* hexagonal AlNTi2 [No. 194], interstitial Ga (Ga_i) diffusion: optB86b-vdW on r2SCAN geometries (remark: not checked against measurements) migration barrier (within the (001) plane) 0.15 eV, upper bound on the migration barrier (in all three dimensions) 8.10 eV, solution energy at the highest saddle (against bulk Ga) 1.78 eV
* bare Si0.5Ge0.5(100) in the p(2×2) buckled-dimer reconstruction, N atom (bonded to H and 2 C, and to Si of the surface) of intact adsorbed HNMe2, surface concentration Γ = 0.82 nm⁻²: PBEsol ΔSCF on r2SCAN+rVV10 geometries (remark: not checked against measurements; one random arrangement of the alloy) core-level N 1s binding-energy shift (relative to N bonded to H and 2 C in gaseous HNMe2) 1.16 eV
* the reaction MoO2I2(g) + 2 N2H4(g) → Mo(s) + 2 H2(g) + I2(g) + 2 N2(g) + 2 H2O(g): ωB97M(2) with measured sublimation enthalpies (remark: the same calculation in ωB97M-V missed its lab check) reaction enthalpy at 298 K -1.69 eV
* zircon (ZrSiO4), La atom occupying a Zr lattice site, charge +1, spin 1, about C1 symmetry, nucleus: O with 1 Si at 1.68 Å, 1 Zr at 2.23 Å and 1 La at 2.60 Å, 5.15 Å from the atom with the most spin: HSE06 (remark: the defect's images may have set the spin's place) principal ¹⁷O hyperfine value (smallest in size) 12.3 MHz, principal ¹⁷O hyperfine value (middle in size) 13.0 MHz, principal ¹⁷O hyperfine value (largest in size) -113 MHz, core-polarization part of the isotropic ¹⁷O hyperfine coupling 35.4 MHz
* rhombohedral LAO [No. 167], H interstitial defect, charge -1, Ci symmetry, local vibrational mode: the highest of 3: r2SCAN isotope shift of the harmonic wavenumber (D in place of the defect's H) -595.4 cm-1, harmonic H/D wavenumber ratio (D in place of the defect's H) 1.409
* zincblende indium phosphide, defect pair of an O atom occupying a P lattice site and a S atom occupying a P lattice site, charge +1, spin 1/2, about Cs symmetry, nucleus: S with 4 In at 2.63 to 2.72 Å, part of the defect, 2.72 Å from the atom with the most spin: r2SCAN on HSE06 geometries (remark: this charge is never the stable one) quadrupole coupling eQVzz/h of ³³S 2.49 MHz, net spin on the atom (in its Voronoi cell) 0.029 electrons
* CH3NC(CH3)NCH2 on Al-terminated NiAl(100): detailed balance with unit sticking on r2SCAN+rVV10//rev-vdW-DF2 (remark: the same calculation in rev-vdW-DF2 missed its lab check on binding energies) log10 of the desorption rate constant in s⁻¹ (200 °C) -28.1, log10 of the desorption rate constant in s⁻¹ (300 °C) -19.8, log10 of the desorption rate constant in s⁻¹ (400 °C) -14.0
* α-cristobalite SiO2(101) slab bearing 4.9 single silanols (≡Si-OH) per square nanometer of surface, band of the C-C stretch of CH2 bonded to two C (mixed with the rock of CH2 bonded to two C; the 2nd highest in wavenumber of 4 such; one mode per cell) at the reacting site after the step O-H* + Ir(EtCp)(cod) → O-Ir(cod)* + EtCpH (cod = 1,5-cyclooctadiene), A_cell = 1.6 nm²: PBEsol (remark: such values missed their lab check in r2SCAN+rVV10; another conformer than in r2SCAN+rVV10; the product may have lower forms) harmonic wavenumber 1004 cm-1
* θ-aluminum oxide, defect pair of a Mg atom occupying an Al lattice site and the O vacancy, charge 0, spin 1/2, on the O site with 3 Al at a mean 1.83 Å and the Al site with 6 O at a mean 1.93 Å, about C1 symmetry, nucleus: O with 3 Al at 1.74 to 1.89 Å, 1.74 Å from the atom with the most spin, the lower in isotropic coupling's size of 2 such: DD-PBE0 on HSE06 geometries (remark: this charge is never the stable one) isotropic ¹⁷O hyperfine coupling a -31.7 MHz, axial ¹⁷O hyperfine coupling b (A∥ = a + 2b) -6.18 MHz, quadrupole coupling eQVzz/h of ¹⁷O 4.07 MHz, net spin on the atom (in its Voronoi cell) 0.038 electrons
* tetragonal tungsten disilicide [No. 139], interstitial Ge (Ge_i) diffusion: r2SCAN magnetic moment of Ge (in the lowest state) 0 μB, relaxation volume (in the lowest state) 21.4 Å³, shortest Ge-W distance (in the lowest state) 2.63 Å, shortest Ge-Si distance (in the lowest state) 2.63 Å
* amorphous In-Zn mixed oxide with a molar In-to-Zn ratio of 5:1, In atom (bonded to 6 O at 2.11 to 2.31 Å), pristine, quenched model 5: r2SCAN (remark: such values missed their lab check, which had only other elements; a learned potential made the glass; the sign means little, as η is near 1) quadrupole coupling C_Q of ¹¹⁵In -159 MHz, field-gradient asymmetry η 1
* gaseous Sb(NH2)3, name: triamidoantimony: G0W0@ωB97X-D3(BJ)//ωB97X-D3(BJ) binding energy of occupied level 1 (counted from the highest, with levels of like energy grouped) 8.9 eV
* bare C54-TiSi2(001), Cl atom (bonded to Mo, and to Ti of the surface; one of 4 alike) of intact adsorbed MoCl5, coverage 0.64 per nm²: r2SCAN ΔSCF on r2SCAN+rVV10 geometries (remark: its lab check passed, but had no case like this; the thin slab distorts; the surface is metastable, as it has a lower form; at best metastable, as a reacted form is lower) core-level Cl 2p3/2 binding energy (from the Fermi level, calibrated to one measured line) 198.55 eV
* amorphous In-Ga-Zn oxide (In:Ga:Zn = 1:4:1), O atom (bonded to 3 Ga at 1.83 to 2.04 Å), defect-free, quenched sample 5: HSE06 on r2SCAN geometries (remark: such values missed their lab check; a learned potential made the glass) quadrupole coupling C_Q of ¹⁷O 4.38 MHz
* clean (111) surface of Cu2O, recoil ejection of O from the surface, single recoil event of 7.456 eV, O knocked outward at 0° to the surface normal, starting 1.14 Å below the highest atom, 4 O-Cu bonds to the substrate, 1.24 nm² supercell at 0 K: r2SCAN molecular dynamics magnetic moment within the O's atomic spheres (at 5.78 fs) 0.00 μB, magnetic moment within the O's atomic spheres (at 11.86 fs) 0.00 μB, magnetic moment within the O's atomic spheres (at 17.33 fs) 0.00 μB, magnetic moment within the O's atomic spheres (at 25.28 fs) 0.26 μB, magnetic moment within the O's atomic spheres (at 36.19 fs) 1.17 μB, magnetic moment within the O's atomic spheres (at 48.06 fs) 1.31 μB
* hexagonal lanthana [No. 164], N atom occupying an O lattice site, spin-polarized, total moment 0 μB at charge state +5 and 1 μB at charge state +4: DD-r2SCAN (remark: an unsure charge correction; the host also self-traps holes; such values missed their lab check) vertical photoionization energy (hole release from charge +5) 2.85 eV
* amorphous In-Zn mixed oxide with a molar In-to-Zn ratio of 1:3, O atom (of a hydroxyl; neighbours Zn at 2.04 Å (which has 4 O), Zn at 2.07 Å (4 O), In at 2.31 Å (6 O); H at 1.005 Å; 1.01 Å from the defect) at interstitial H (charge +1; as a hydroxyl; nearest metals Zn at 2.2 Å, Zn at 2.5 Å, In at 2.7 Å, In at 2.8 Å and Zn at 2.8 Å): r2SCAN with half a core hole (remark: such values missed their lab check; a learned potential made the glass) shift of the onset of the O K-edge absorption (relative to the same atom without the defect) 1.65 eV, shift of the centroid of the O K-edge absorption (relative to the same atom without the defect) 1.21 eV
* diffusion of interstitial Al along the Σ3(112)[1-10] symmetric tilt grain boundary of RhAl with the CsCl structure: RPBE (remark: not checked against measurements; a path might leave an antisite behind) migration barrier in the easiest direction minus the bulk's, plus the segregation energy -2.19 eV
* β-silicon nitride [No. 176], defect pair of an Al atom occupying a Si lattice site and Si on the N site, ground-state structure at each charge state q: HSE06 (remark: not checked against measurements) lowest principal value of the elastic dipole (positive if it expands the crystal) (charge +2, Fermi level at the valence band top) 1.6 eV, middle principal value of the elastic dipole (positive if it expands the crystal) (charge +2, Fermi level at the valence band top) 9.0 eV, highest principal value of the elastic dipole (positive if it expands the crystal) (charge +2, Fermi level at the valence band top) 33.9 eV
* bare monoclinic ZrO2(-111), ordered monolayer of the phosphonic acid C7H9O3P (R-PO(OH)2 → RPO3H* + H*, R = benzyl, H* on a surface anion), 2.25 molecules per nm², 1 per cell: BEEF-vdW on rev-vdW-DF2 geometries (remark: this kind of calculation missed its lab check; such changes were mostly too negative; protons moved, so the layer isn't quite the equation's product) change in work function on coating (the step in the vacuum level, with no band bending) -0.58 eV
* Al–N(CH3)2 bond cleavage in Al(N(CH3)2)(Cp)* to give Al(Cp)* and N(CH3)2* on the Al/Ru-terminated (110) surface of RuAl: r2SCAN+rVV10//rev-vdW-DF2 (remark: the same calculation in rev-vdW-DF2 missed its lab check; an adsorbate's ring lies on the surface, and has nearly left its metal; the saddle has no imaginary mode on a rigid slab; a much lower path may exist; the slab's lower magnetic state isn't used) activation barrier from the adsorbed reactant 1.05 eV
* SiC [F-43m], interstitial Li at the Si core of the Lomer edge dislocation, Burgers vector 1/2⟨110⟩, line along ⟨110⟩, glide plane (001), core structure: 5/7 ring, one defect per 12.3 Å of line: r2SCAN (remark: the crystal between the cell's cores is strongly sheared) distance from Li to its nearest atom (at the core, charge +1) 2.04 Å, Löwdin charge of Li (at the core, charge +1) 0.74 e, distance of its best site from the core's centre (charge +1) 0.1 Å, excess Voronoi volume of its best site in the clean core (charge +1) 16.8 %
* In-Ga-Zn oxide (amorphous, 2:1:1 metal atomic ratio), In atom (neighbours O at 2.12, 2.13, 2.17, 2.17, 2.19 and 2.61 Å; nearest metal Ga at 3.04 Å; 4.5 Å from the defect) at an O vacancy with one H 2.0 Å away (charge 0; as H on metal; the missing O was bonded to 1 In, 1 Ga and 1 Zn; the metals nearest to the vacant site are Ga at 1.7 Å, In at 2.3 Å, Zn at 2.6 Å, Zn at 2.9 Å and Ga at 3.4 Å): LAK on r2SCAN geometries (remark: not checked against measurements; a learned potential made the glass; the isotropic part lacks core polarization; this form is never the stable one in HSE06) isotropic ¹¹⁵In hyperfine coupling 28.2 MHz, principal ¹¹⁵In hyperfine value (smallest in size) 27.4 MHz, principal ¹¹⁵In hyperfine value (middle in size) 27.5 MHz, principal ¹¹⁵In hyperfine value (largest in size) 29.7 MHz
* initially bare Ge(100), with buckled dimers (p(2×2)), then modified (added Br: 12.5 per nm²), recoil ejection of GeBr2 from the surface, kick along the outward normal to the group GeBr2 as a whole, which has 2 Ge-Ge bonds to the surface and whose Ge lies 1.57 Å below the highest atom, 1.28 nm² cell at 0 K, one trajectory after a recoil of 3.29 eV: r2SCAN molecular dynamics force pulling the GeBr2 back (at 33.32 fs) 1.79 eV/Å, force pulling the GeBr2 back (at 68.79 fs) 1.83 eV/Å, force pulling the GeBr2 back (at 116.79 fs) 1.19 eV/Å, force pulling the GeBr2 back (at 176.79 fs) 0.34 eV/Å, force pulling the GeBr2 back (at 248.79 fs) 0.23 eV/Å, force pulling the GeBr2 back (at 326.79 fs) 0.15 eV/Å
* aminated m-HfO2(001) (μ-NH2: 3.8 per nm², μ-OH: 3.8 per nm²), one impact of a neutral 25 eV Ar atom, incidence along the normal, b = 1.90 Å to H at height 1.2 Å above the top and b = 1.82 Å to N at height 0.4 Å above the top, aimed 0.1 Å from the highest Hf atom, slab at 0 K: r2SCAN molecular dynamics (remark: not checked against measurements; one trajectory, not a mean) number of the slab's bonds left broken 0.00
* the gas-phase ligand exchange RuF5 + SiH3N(CH3)2 → Ru(N(CH3)2)F4 + SiH3F: transition-state theory with Eckart tunneling on PW6B95-D3(BJ)//ωB97X-D3(BJ) (remark: not checked against measurements; in ωB97M-V at 300 °C it's limited by collisions, so only an upper bound; needs a change of spin, so may be far slower; overstated, as the saddle lies below the reactants) log10 of the rate constant in cm³ molecule⁻¹ s⁻¹ (100 °C, quartet path, high-pressure limit) -9.5, log10 of the rate constant in cm³ molecule⁻¹ s⁻¹ (200 °C, quartet path, high-pressure limit) -9.5, log10 of the rate constant in cm³ molecule⁻¹ s⁻¹ (300 °C, quartet path, high-pressure limit) -9.4, log10 of the rate constant in cm³ molecule⁻¹ s⁻¹ (400 °C, quartet path, high-pressure limit) -9.4
* amorphous In-Ga mixed oxide with a molar In-to-Ga ratio of 1:2, O atom (bonded to 3 In and 1 Ga at 1.92 to 2.38 Å), pristine, quenched model 3: HSE06 on r2SCAN geometries (remark: such values missed their lab check; a learned potential made the glass) quadrupole coupling C_Q of ¹⁷O -1.35 MHz
* copper [No. 225], ordered Si-for-Cu substitution (1 per 16 Cu sites), charge-neutral Cu15Si supercell (Im-3m): RPBE mean lattice constant a (of the host's cell) 3.673 Å
* single palladium adatom at an A-type step, with its square microfacet, on Co(0001): RPBE (remark: the same calculation in r2SCAN+rVV10 missed its lab check on metal adatoms) adsorption energy at the step's foot, from the free atom (negative if bound) -3.598 eV
* near-interfacial V_O defect with one H atom added, a-HfO2 on a-SiO2, 2.7 Å from interface 1 on the amorphous HfO2 side: HSE06 (remark: one site in one model; the passivant doesn't stay bonded at the defect) net spin moment (charge state +2) 1 μB, length of the H atom's shortest bond, to O (charge state +2) 0.980 Å, intrinsic atomic orbital (IAO) charge of the H atom (charge state +2) 0.40 e, largest Hirshfeld spin of one atom, on Hf (charge state +2) 0.28 μB
* clean Si(001) 2×1, reaction SiH2Cl2(g) → SiHCl2* + H* (dissociative adsorption) at neighbouring atoms of two dimers in one row (bare Si and bare Si), lateral cell area of 2.36 nm²: rev-vdW-DF2//r2SCAN+rVV10 (remark: not checked against measurements) adsorption energy before reaction (negative if bound) -0.49 eV
* reaction Ir(CH2CHCH2)(CH2CCH2)* → Ir(CH2CHCH2)* + CH2CCH2* on Si-terminated IrSi(011) (axes b < a < c) precovered with 15.3 Si per nm², lateral cell area: 1.57 nm²: rev-vdW-DF2 (remark: the saddle has no imaginary mode on a rigid slab; the surface itself rearranges; the layer is metastable; the saddle is mainly another motion than the bond's breaking) Ir-C distance in the transition state (breaking bond) 4.68 Å, net Bader charge on the adsorbate in the transition state -3.89 e, zero-point correction to the forward barrier -0.02 eV